| crystal | symmetry | method | result |
|---|---|---|---|
| Cd4ZnS5 | I-4 | GGA-PBEsol | elastic stiffness constant C13 56.80 GPa; elastic stiffness constant C33 79.99 GPa; elastic stiffness constant C44 29.34 GPa; Poisson's ratio (Voigt–Reuss–Hill average) 0.359 |
| Co4Pd3Ni3 | P3m1, trigonal | r²SCAN | elastic stiffness constant C13 120.5 GPa; elastic stiffness constant C33 320.8 GPa; elastic stiffness constant C44 57.55 GPa; largest on-site spin moment 2.135 Bohr magnetons; Poisson's ratio (Voigt–Reuss–Hill average) 0.326 |